DFT results

SnNb$_4$Sc$_4$Ge$_3$ in I4mm, #107 | HISS+SOC (remark: doubtful: the cell and its end members may not have kept one structure) | formation energy referenced to the P4/nmm phases of ScNbGe and ScNbSn 18.47 meV/atom